r2SCAN+rVV10 with HSE06 band edges predicts that the H_i defect in Sn2TeSe6 [C2/m] (optimal growth conditions for forming the defect) has a ΔEf(q = +1) with the Fermi energy at the VBM of 0.86 eV, a ΔEf(q = 0) with the Fermi energy at the VBM of 1.44 eV and a ΔEf(q = -1) with the Fermi energy at the VBM of 2.44 eV. r2SCAN with HSE06 band edges gives the O_N defect in strontium magnesium titanium nitride SrMg3TiN4 [I4_1/a] (16f site, fractional coordinates 0.08, 0.08, 0.94) (remark: further charges may be stable) a ZPL position for hole capture by a center of charge 0 of 2.89 eV, a relaxation energy for hole capture in charge state 0 of 0.85 eV, a mean phonon energy of the q → q + 1 hole-capture transition with q = 0 of 62 meV, a lower bound on the HR factor for hole capture at charge 0 of 13.9, a ΔEb (classical, nonradiative hole capture, q = 0) of 1.22 eV and an emission peak energy for radiative hole capture in charge state 0 of 2.04 eV. r2SCAN+rVV10 with HSE06 band edges predicts that the P_S defect in gallium(II) sulfide [R-3m] (optimal growth conditions for forming the defect) has a midgap formation energy of 0.81 eV. r2SCAN meta-GGA gives the v_O[0] defect in neodymium oxyhydride [P4/nmm] (O-rich chemical potentials) a formation energy of the unrelaxed defect of 6.89 eV and a net magnetic moment change without the 4f contribution of 0.0 μB. r2SCAN meta-GGA predicts that the (001) surface of Hf-Au compound Hf2Au [I4/mmm] (half a layer of Au termination above Hf) has a surface energy γ of 1.60 J m⁻². HSE06 hybrid DFT gives Pt on Si's site next to interstitial H in diamond cubic Si [Fd-3m] an E(+1/0) - E_VBM of 0.33 eV, an E_CBM - E(+1/0) of 0.82 eV, an E(0/−1) - E_VBM of 0.68 eV and an E_CBM - E(0/−1) of 0.47 eV. HSE06 hybrid DFT gives the S_P defect in monoclinic zinc diphosphide (crystallographic site 4e, x/a = 0.38, y/b = 0.57, z/c = 0.72) an E(+1/0) - E_VBM of 0.69 eV, an E_CBM - E(+1/0) of 0.75 eV, an E(0/−1) - E_VBM of 1.10 eV and an E_CBM - E(0/−1) of 0.34 eV. r2SCAN with HSE06 band edges predicts that Ba vacancy in RbBaScSi3O9 [P21/c] (remark: further charges may be stable) has a ZPL position for electron capture by a center of charge -1 of 4.46 eV, a relaxation energy for electron capture in charge state -1 of 1.37 eV, an avg. phonon energy (e⁻ capture at q = -1) of 77 meV, a lower-bound estimate of the Huang–Rhys parameter S for electron trapping in charge state -1 of 17.8, a classical electron capture barrier for charge state -1 of 1.74 eV and a luminescence peak if a centre of charge -1 captures an electron radiatively of 3.09 eV. r2SCAN+rVV10 with HSE06 band edges predicts that the Mn_Mg defect in Mg2TeSe [I-42d] (remark: further charges may be stable) has an unpaired electron number in the q = +1 state of 4 and an unpaired electron number in the q = 0 state of 5. HSE06 hybrid DFT predicts that a (110)-oriented PdTe2O5 surface [C2/c] (Te (out of TeO2) termination above O, 2 O (out of TeO2) and Te, from the bulk band edges) has an ionization potential (IP) of 5.48 eV. r2SCAN+rVV10 predicts that the v_Se[0] defect in barium bismuth indium selenide Ba2BiInSe5 [Cmc2_1] (4a position, fractional coordinates 0, 0.5, 0.91, selenium-rich environment) has an E_form of 2.32 eV. RPA+ on r2SCAN's orbitals gives Br_i diffusion in hexagonal boron nitride (charge state +1) (remark: this method missed its lab check) a (0 0 1) in-plane migration barrier of 0.21 eV.